RPBE//r2SCAN+rVV10 run on Si(111) with a monolayer of F (one on each outermost Si atom), etch step (*Si)2SiF2 + H2O(g) → (*Si)SiF2(OH) + *SiH (H2O breaking the Si-Si back bond; once the site has reacted with 1 F2), 1.15 nm² cell (remark: r2SCAN+rVV10 missed its lab check on barriers; a higher saddle may lie on the way; an adsorbed atom starts beneath the surface; the saddle covers only a later part of the step) finished: activation barrier (from the adsorbed state) = 0.94 eV, transition-state energy (relative to the separated reactants) = 1.02 eV, overall barrier (largest rise from any state to a later one) = 1.02 eV
rev-vdW-DF2//r2SCAN+rVV10 run on low-cristobalite SiO2(101) with 4.9 single silanol groups per square nanometre, reaction O-Ru(EtCp)* + O3 → O-Ru(EtCpO3)* (oxidant's insertion; following O-H* + Ru(EtCp)(dmpd) → O-Ru(EtCp)* + Hdmpd; the grafted Ru is bonded to one O and one OH of the surface; dmpd = 2,4-dimethylpentadienyl), 1.63 nm² cell (remark: not checked against measurements; a spin crossing wasn't calculated; its electronic state is in doubt; one determinant describes ozone poorly; the surface has already gained unpaired spins) finished: activation barrier (from the adsorbed state) = 0.83 eV, overall barrier (largest rise from any state to a later one) = 0.83 eV